Ta-Fe-Ni compound TaFeNi14 in P4/mmm, No. 123 | DFT (r2SCAN) | intraband plasma frequency: 3.31 eV | RMS Fermi velocity: 2.01 ×10⁵ m/s | figure of merit ρ0λ: 12.9 ×10⁻¹⁶ Ω m² | ħω_p,min: 2.74 eV | largest principal value of ωp: 3.56 eV | ρλ along the most favorable axis: 12.0 ×10⁻¹⁶ Ω m²
CsBeP (cesium beryllium phosphide) in P4/nmm, No. 129 | r²SCAN+rVV10 | intraband plasma frequency: 1.17 eV | RMS Fermi velocity: 2.18 ×10⁵ m/s | figure of merit ρ0λ: 89.0 ×10⁻¹⁶ Ω m² | ħω_p,min: 0.69 eV | largest principal value of ωp: 1.35 eV | ρλ along the most favorable axis: 73.1 ×10⁻¹⁶ Ω m²
Rb3LiU2Se6 (rubidium lithium uranium selenide) in C2/m, No. 12 | r²SCAN+rVV10 | intraband plasma frequency: 0.38 eV | RMS Fermi velocity: 1.06 ×10⁵ m/s | figure of merit ρ0λ: 393 ×10⁻¹⁶ Ω m² | ħω_p,min: 0.05 eV | largest principal value of ωp: 0.54 eV | ρλ along the most favorable axis: 197 ×10⁻¹⁶ Ω m²
BaAgMnCl6 (barium silver manganese chloride) in P-31c, No. 163 | r²SCAN+U+rVV10 | intraband plasma frequency: 1.34 eV | RMS Fermi velocity: 2.89 ×10⁵ m/s | figure of merit ρ0λ: 83.7 ×10⁻¹⁶ Ω m² | ħω_p,min: 1.13 eV | largest principal value of ωp: 1.69 eV | ρλ along the most favorable axis: 55.9 ×10⁻¹⁶ Ω m²
Sc2Pd2Ag in P4/mbm | DFT (r2SCAN) | intraband plasma frequency: 4.15 eV | RMS Fermi velocity: 4.08 ×10⁵ m/s | figure of merit ρ0λ: 13.5 ×10⁻¹⁶ Ω m² | ħω_p,min: 4.05 eV | largest principal value of ωp: 4.35 eV | ρλ along the most favorable axis: 12.6 ×10⁻¹⁶ Ω m²
Ba4LaTi5O15 (barium lanthanum titanium oxide) in C2/m, No. 12 | r²SCAN+U | intraband plasma frequency: 1.81 eV | RMS Fermi velocity: 3.44 ×10⁵ m/s | figure of merit ρ0λ: 54.3 ×10⁻¹⁶ Ω m² | ħω_p,min: 1.59 eV | largest principal value of ωp: 1.95 eV | ρλ along the most favorable axis: 47.3 ×10⁻¹⁶ Ω m²
Mg2PtGe in P63/mmc | DFT (r2SCAN) | intraband plasma frequency: 4.14 eV | RMS Fermi velocity: 8.10 ×10⁵ m/s | figure of merit ρ0λ: 24.1 ×10⁻¹⁶ Ω m² | ħω_p,min: 2.36 eV | largest principal value of ωp: 4.79 eV | ρλ along the most favorable axis: 18.2 ×10⁻¹⁶ Ω m²
Y-Mg-Cu compound Y2Mg3Cu4 in C2/m, No. 12 | DFT (r2SCAN) | intraband plasma frequency: 3.99 eV | RMS Fermi velocity: 4.66 ×10⁵ m/s | figure of merit ρ0λ: 16.0 ×10⁻¹⁶ Ω m² | ħω_p,min: 3.46 eV | largest principal value of ωp: 4.69 eV | ρλ along the most favorable axis: 12.6 ×10⁻¹⁶ Ω m²
Ca-Sc-Pd compound CaSc2Pd9 in P4/mmm, No. 123 | DFT (r2SCAN) | intraband plasma frequency: 4.13 eV | RMS Fermi velocity: 3.95 ×10⁵ m/s | figure of merit ρ0λ: 13.6 ×10⁻¹⁶ Ω m² | ħω_p,min: 3.94 eV | largest principal value of ωp: 4.22 eV | ρλ along the most favorable axis: 12.9 ×10⁻¹⁶ Ω m²
Y3CoGa3Ge2 (yttrium cobalt gallium germanide) in P-62m, No. 189 | DFT (r2SCAN) | intraband plasma frequency: 2.74 eV | RMS Fermi velocity: 4.68 ×10⁵ m/s | figure of merit ρ0λ: 32.0 ×10⁻¹⁶ Ω m² | ħω_p,min: 2.61 eV | largest principal value of ωp: 3.00 eV | ρλ along the most favorable axis: 27.2 ×10⁻¹⁶ Ω m²
BaAu6Si2 (barium gold silicide) in P4/mmm, No. 123 | DFT (r2SCAN) | intraband plasma frequency: 4.84 eV | RMS Fermi velocity: 8.41 ×10⁵ m/s | figure of merit ρ0λ: 18.3 ×10⁻¹⁶ Ω m² | ħω_p,min: 4.04 eV | largest principal value of ωp: 5.19 eV | ρλ along the most favorable axis: 16.1 ×10⁻¹⁶ Ω m²
LaIr4Si2 (lanthanum iridium silicide) in P42/mnm, No. 136 | DFT (r2SCAN) | intraband plasma frequency: 3.46 eV | RMS Fermi velocity: 3.92 ×10⁵ m/s | figure of merit ρ0λ: 17.9 ×10⁻¹⁶ Ω m² | ħω_p,min: 2.85 eV | largest principal value of ωp: 4.44 eV | ρλ along the most favorable axis: 10.5 ×10⁻¹⁶ Ω m²
Zr-Pt-Zn compound Zr2Pt4Zn3 in C2/m, No. 12 | DFT (r2SCAN) | intraband plasma frequency: 3.74 eV | RMS Fermi velocity: 5.43 ×10⁵ m/s | figure of merit ρ0λ: 20.1 ×10⁻¹⁶ Ω m² | ħω_p,min: 2.60 eV | largest principal value of ωp: 4.48 eV | ρλ along the most favorable axis: 14.7 ×10⁻¹⁶ Ω m²
SrZnGa3 in I4mm | DFT (r2SCAN) | intraband plasma frequency: 5.74 eV | RMS Fermi velocity: 9.28 ×10⁵ m/s | figure of merit ρ0λ: 14.7 ×10⁻¹⁶ Ω m² | ħω_p,min: 4.13 eV | largest principal value of ωp: 6.40 eV | ρλ along the most favorable axis: 12.5 ×10⁻¹⁶ Ω m²
Ca6As2N in P21/c, No. 14 | r²SCAN+rVV10 | intraband plasma frequency: 0.42 eV | RMS Fermi velocity: 1.72 ×10⁵ m/s | figure of merit ρ0λ: 534 ×10⁻¹⁶ Ω m² | ħω_p,min: 0.37 eV | largest principal value of ωp: 0.49 eV | ρλ along the most favorable axis: 429 ×10⁻¹⁶ Ω m²
Sr2MgIr3Ga4 in P-4m2 | DFT (r2SCAN) | intraband plasma frequency: 3.76 eV | RMS Fermi velocity: 4.55 ×10⁵ m/s | figure of merit ρ0λ: 16.4 ×10⁻¹⁶ Ω m² | ħω_p,min: 2.69 eV | largest principal value of ωp: 4.20 eV | ρλ along the most favorable axis: 13.4 ×10⁻¹⁶ Ω m²